First-principles data

Formula, Space group, Case, Theory, Remark, Result
substitutional F at the O site in a-InGaZnO with In:Ga:Zn = 1:1:2, -, "site: O, original neighbors: Zn 1.94 Å, Zn 2.00 Å, In 2.12 Å, Ga 2.14 Å, Fermi level: CBM, reference states: ½F₂ and ½O₂", DFT (r2SCAN), a learned potential made the glass; not checked against measurements; one site in one model; in a larger cell the conduction band may take its electrons, defect formation energy E^f[X^q] for q = -1 0.75 eV
amorphous SiO2 with 2.1 OSiMe3 and 2.1 OH per nm², -, "recoil ejection of CH3 from the surface, kick along the outward normal to the group CH3 as a whole, which has 1 C-Si bond to the surface and whose C lies 0.92 Å below the highest atom, 1.45 nm² cell at 0 K", r2SCAN molecular dynamics, not checked against measurements; a learned potential made the glass, "outward translational energy of desorbed CH₃ (estimated, 4.962 eV recoil) 0.05 eV; outward translational energy of desorbed CH₃ (estimated, 6.305 eV recoil) 1.67 eV"
anatase TiO₂, -, "aluminum incorporated on the titanium sublattice (Al_{Ti}), charge +1, spin 1, about Cs symmetry, nucleus: Ti with 6 O at 1.85 to 2.28 Å, 2.06 Å from the atom with the most spin", hybrid DFT (HSE06), "a lower, rearranged state exists", "⁴⁷Ti isotropic hyperfine coupling constant 2.95 MHz; titanium-47 axial hyperfine parameter b, defined by A∥ = a + 2b -0.09 MHz; quadrupole coupling constant eQV_zz/h for titanium-47 37.2 MHz; electric field gradient asymmetry parameter 0.59; local spin population from Voronoi analysis -0.038 electrons; s-orbital spin population in the atom's PAW sphere -0.002 electrons"
single oxygen atom on an unsupported h-BN monolayer missing one nitrogen atom, -, "the relaxed defect's two sides differ, and one is called the upper, where it lands from below", r2SCAN+rVV10, -, height above the sheet's mid-plane -0.08 Å; partial charge on O (Bader) -1.66 e; magnetic moment in the PAW sphere of O 0.03 μB; closest O···B contact distance between guest and sheet 1.44 Å; max. atomic displacement (sheet) 0.49 Å; magnetic moment from the integrated net spin density 1 μB
a stack of monoclinic HfO2(010) between Mo(110) electrodes with 5.6 more O per nm², -, interface 2, DFT (r2SCAN), one small model of the interface; the same calculation in HSE06 failed its lab check, ΦBn = EC(oxide) − EF(metal) 1.21 eV
isolated system of one neutral helium atom and one neutral zinc atom, -, best candidate found for the electronic ground state, scalar-relativistic r2SCAN, -, HOMO eigenvalue at an interatomic distance of 0.6 Å -3.86 eV; HOMO eigenvalue at an interatomic distance of 0.7 Å -3.88 eV; HOMO eigenvalue at an interatomic distance of 0.8 Å -3.96 eV; HOMO eigenvalue at an interatomic distance of 0.9 Å -4.09 eV; HOMO eigenvalue at an interatomic distance of 1 Å -4.24 eV; HOMO eigenvalue at an interatomic distance of 1.1 Å -4.39 eV
Si₃Ge (space group P-4m2) with 4.17% of the Si atoms replaced by B (1.5×10²¹ cm⁻³), -, "ordered alloy, periodic array of neutral dopants, site beside 4 Si, at the undoped r2SCAN lattice, site symmetry -42m, no spin-orbit coupling", HSE06 on r2SCAN geometries, "this method missed its lab check; another form is close in energy, and other methods may prefer it", hole Drude effective mass 0.374 m_0; ωp (unscreened) 2.36 eV
"β-Si₃N₄(0001) (NH₂: 6.0 nm⁻², NH: 6.0 nm⁻²)", -, "band of the symmetric Si-C stretch of CH3 bonded to Si (mixed with the rock of CH3 bonded to Si; 2 modes per cell) at the reacting site after the step N-H* + SiMe3(NMe2) → N-SiMe2(NMe2)* + CH4, 1.5 nm² per periodic cell", r2SCAN+rVV10, such values missed their lab check in r2SCAN+rVV10; the product may have lower forms, ω_harm (intensity-weighted mean) 692 1/cm
gaseous AlH2(NCO), -, name: dihydrido(isocyanato)aluminium, ωB97X-D3(BJ), -, zero-point vibrational energy 0.737 eV; ω_min (harmonic) 53 1/cm; maximum harmonic wavenumber ν̃_max 2382 1/cm
cubic Mo₃Si, "Pm-3n, #223", "random distribution of molybdenum vacancies, c = 12.0/100 per lattice site, or 16% relative to Mo sites only, static ions, directional average", r2SCAN + Kubo-Greenwood on PBEsol geometries, not checked against measurements, residual resistivity ρ0 135 μΩ-cm; concentration-normalised residual resistivity of the defects 11 μΩ cm per % of sites
"amorphous Si2N2O with 1.7 NH2, 3.4 OH and 3.4 NH per nm²", -, "etch step (*NH)2(*O)Si(OH) + HF(g) + H2O(g) → (*NH)(*O)SiF(OH) + *NH2 + H2O(g) (HF breaking the Si-N back bond, with H2O as the proton's relay), at the Si that starts bonded to O at 1.62, O at 1.66, N at 1.70 and N at 1.73 Å, whose 1.73 Å bond breaks, 1.18 nm² cell", r2SCAN+rVV10, "one patch of a glass that a learned potential made; one site of one small amorphous model; the surface is metastable, as it has a lower form", zero-point vibrational energy (ZPVE) correction to the barrier height from the adsorbed state -0.02 eV; transition-state ZPVE relative to that of the separated reactants 0.15 eV; zero-point vibrational energy (ZPVE) correction to the coadsorption energy of the two unreacted molecules 0.17 eV
TiN(001)/a-ZrO₂/TiN(001) stack, -, Ti atom (bonded to 5 N at 2.08 to 2.13 Å and 1 O at 2.13 Å; in the electrode's outer plane) in a stack, PBEsol ΔSCF on r2SCAN geometries, "atoms' shifts narrowly missed their lab check; one small model of the interface; the stack has a lower, rebuilt form", "EB(Ti 2p3/2) relative to EF, calibrated to one measured peak 455.77 eV; Ti 2p core-level shift (CLS) with respect to the mean line inside the electrode 0.20 eV; initial-state contribution to the Ti 2p core-level shift relative to the mean line inside the electrode 0.25 eV; final-state effect on the titanium 2p binding energy relative to the average inside the electrode -0.05 eV"
bare Mo(110), -, "reaction NMe2* → NMe* + CH3* (ligand's decomposition on a metal; following HNMe2 → NMe2* + H), 1.12 nm² cell", r2SCAN+rVV10, -, net charge of the reacting C atom from Bader analysis of the transition state -0.12 e; net charge of the reacting N atom from Bader analysis of the transition state -1.14 e
cubic Nb, "Im-3m, #229", "Ca replacing Nb at the coherent twin interface with (112) twin plane, after shear displacement parallel to the boundary plane, starting from the ideal structure", DFT (r2SCAN), not checked against measurements; the reference site may not be converged, "ΔE_seg (site adjacent to the fault plane, nearest position, negative = segregation favored) -0.208 eV"
the gas-phase reaction cyclo[C(CH3)(SiCl3)CHCHCHCH] → cyclo[C(CH2)CHCHCHCH] + SiHCl3, -, -, ωB97M-V//PBE0-D3(BJ), not checked against measurements, ΔH_298K of reaction 138.5 kJ mol⁻¹
the aqueous cleavage of the Si-O bond of Si(OH)3-OSi(OH)3 (a cluster model of SiO2) by acid hydrolysis with H3O⁺, -, "2 further explicit waters, etchant at 1 mol/L, associative path", ωB97M-V/SMD//B3LYP-D4, "this method missed its lab check; probably too high, as the hydronium must stay beside the bond", electronic energy of the reactant complex relative to the isolated reactants -49.3 kJ mol⁻¹; electronic energy of the first saddle point (Si–O bond making with H transfer) relative to the separated-reactant asymptote 18.0 kJ mol⁻¹; adduct-intermediate electronic energy measured from the reactants at infinite separation 14.5 kJ mol⁻¹; electronic energy of TS2 (Si-O bond cleavage and H transfer) relative to the separated reactants 22.0 kJ mol⁻¹; electronic energy of the exit-channel complex relative to the separated-reactant asymptote -30.8 kJ mol⁻¹
"NiSi(010) (clean surface, Pnma indexing, b = shortest axis)", -, "surface Si atom (bonded to 3 Ni, and to 2 O of the adsorbate; 0.3 Å above the adsorbate-free surface's top heavy atom) beside reacted O3 (split into O (on Si) and 2 × O (on Ni and Si)), adsorption density 0.89 nm⁻²", r2SCAN on r2SCAN+rVV10 geometries, "the thin slab distorts; the surface is metastable, as it has a lower form; other products may be lower", "initial-state Bader charge of Si (no core hole) 1.76 e; final-state Bader charge of Si, including the core-hole charge 1.23 e"
layered hexagonal (held flat) GaN with In on 8.33% of the cation sites, -, "stress-free, one quasi-random Ga44In4N48 cell", HSE06 on r2SCAN+rVV10 geometries, not checked against measurements, ΔE relative to wurtzite 474.3 meV per formula unit
reaction CCHC* → CHC* + C* on Rh(111) precovered with 4.0 CO per nm², -, slab cell with a surface area of 1.01 nm², RPBE//rev-vdW-DF2, not checked against measurements, ΔrE for separately adsorbed species 0.36 eV
aqueous ligand substitution [AuBr₃(H₂O)] + Br⁻ → [AuBr₄]⁻ + H₂O, -, -, ωB97M-V/SMD//B3LYP-D4 with no outer waters, this method missed its lab check; the method's mean absolute error on like measurements is 8.1 log units, common logarithm of the equilibrium binding constant at 25 °C 15.5; standard Gibbs energy of reaction (ΔrG°) at 25 °C -88.5 kJ mol⁻¹
"H₂ adsorbed on clean Ge(100)-(2×2), primitive cell, buckled dimers", -, "intact molecule, surface coverage 0.78 nm^-2", r2SCAN+rVV10, this method missed its lab check, Ead (negative values indicate attraction to the surface) -0.06 eV
amorphous In-Ga-Zn oxide (In:Ga:Zn = 1:4:1), -, "Ga atom (bonded to 4 O; 3.92 Å from the defect) at an O vacancy holding one H (charge -1; as H on metal; the missing O was bonded to 1 In and 2 Ga; nearest metals Ga at 1.4 Å, In at 1.9 Å, Ga at 2.1 Å, In at 3.4 Å and Ga at 3.5 Å)", LAK on r2SCAN geometries, "such values missed their lab check; a learned potential made the glass; metals trap two of the electrons, and in HSE06 such forms are almost never as stable as charge +1", nuclear quadrupole coupling constant C_Q of ⁷¹Ga 13.7 MHz
baddeleyite-type HfO₂, -, "hydrogen-oxygen pair (Hᵢ–Oᵢ), charge +1, at a 3-fold site of O, C1 symmetry, atom: the defect's H, with 1 O and 1 Hf as neighbours", DFT (r2SCAN), -, angle at the hydrogen atom between its bonds to O and Hf 67 deg; H···O distance to the nearest acceptor that the O–H bond points toward 1.88 Å; O···O distance to the nearest acceptor that the O–H bond points toward 2.54 Å; O–H···O bond angle for the closest acceptor that O–H points towards 122 deg
otherwise H-saturated Si(001)-2×1 with in-plane strain ε∥ = −1.5%, -, "reaction Cl* + H* → HCl(g) (recombinative desorption; both atoms leave one Si atom) with both atoms from the first of two neighbouring top atoms that aren't dimerised (SiH-Cl and SiH-H), in-plane supercell area 2.29 nm²", transition-state theory on HSE06-D3(BJ)//r2SCAN+rVV10, r2SCAN+rVV10 missed its lab check on barriers, common logarithm of the reaction rate constant over the barrier (s⁻¹) at T = 400 °C -5.4; common logarithm of the reaction rate constant over the barrier (s⁻¹) at T = 600 °C -1.0; common logarithm of the reaction rate constant over the barrier (s⁻¹) at T = 800 °C 1.8; common logarithm of the reaction rate constant over the barrier (s⁻¹) at T = 1000 °C 3.8
F-43m InAs containing 6.6×10²⁰ cm⁻³ of Ge_As defects (3.7% of As sites), -, "neutral dopant in a periodic supercell, lattice parameters fixed at undoped r2SCAN+rVV10 values, -43m site symmetry", DFT (r2SCAN), not checked against measurements, average distance from Ge to its nearest neighbors 2.589 Å; magnitude of the Ge off-centring from the lattice site 0.00 Å; average nearest-neighbor distance of the replaced atom in the undoped crystal 2.634 Å
"Y,Sc-codoped polar orthorhombic (Pca2_1) ZrO₂ with Y on 6.25% and Sc on 6.25% of the cation sites and compensating vacancies on 3.12% of the O sites", -, "zero external stress, one Zr₂₈Y₂Sc₂O₆₂ SQS supercell, one domain, index 1 for the long axis and 3 for the polar axis, pointing along P relative to fluorite", r2SCAN+rVV10, not checked against measurements; a more distorted form of the stress-free polar phase is lower, second-order elastic constant C11 342 GPa; second-order elastic constant C22 371 GPa; second-order elastic constant C33 380 GPa; second-order elastic constant C23 129 GPa; second-order elastic constant C13 115 GPa; second-order elastic constant C12 144 GPa
bulk crystalline InF₃, R-3c, etch reaction InF3(s) + HCOOH(g) → InF2(HCOO)(g) + HF(g), ωB97M-V//r2SCAN+rVV10, only r2SCAN+rVV10 has a lab check's verdict, overall ΔE per removed atom 2.89 eV
F interstitial in amorphous In-Ga-Zn-O (In:Ga:Zn = 1:3:6), -, "fluoride site at q = -1, bond lengths F–Zn 1.97 and 2.23 Å, F–In 2.27 Å, EF at the CBM, relative to ½F₂", HSE06 (relaxed in HSE06), a learned potential made the glass; not checked against measurements; one site in one model, defect formation energy E^f[X^q] for q = -1 -3.07 eV
CH₂CC adsorbed on O-precovered Ru(0001) with 3.9 O atoms per nm², -, slab cell with a surface area of 1.02 nm², RPBE//rev-vdW-DF2, the same calculation in rev-vdW-DF2 missed its lab check on clean surfaces, E_form using CH₄ gas and H₂ gas as references 4.59 eV; ΔΔE_ads vs. clean surface (positive = weaker binding) 0.54 eV
Zn_Co in FM Co(0001) (site depth 1.9 Å), -, -, rev-vdW-DF2, this method missed its lab check on pure metals, "energy to replace one cobalt atom with zinc, using solid zinc and ferromagnetic solid cobalt as reservoirs 0.25 eV; seg. energy (ref. like site at depth 4.0 Å, negative favors this site) 0.10 eV"
a stack of pseudomorphic Si0.5Ge0.5 on Si(001), -, interface 2, hybrid DFT (HSE06), this method missed its lab check, valence band offset (VBM of Si0.5Ge0.5 less that of Si) 0.51 eV
a-InGaZnO₄ (6.9 OH/nm²), -, "Ga atom (in C2H6Ga; bonded to 2 C, and to 2 O of the surface) of reacted GaMe3 (split into C2H6Ga (on O) and CH3 (on Ga)), adsorption density 0.86 nm⁻²", HSE06 ΔSCF on r2SCAN+rVV10 geometries, "its lab check passed, but had no case like this; one small patch, and a learned potential made the glass; the surface is metastable, as it has a lower form; other products may be lower", XPS chemical shift of Ga 2p3/2 from the substrate component -0.02 eV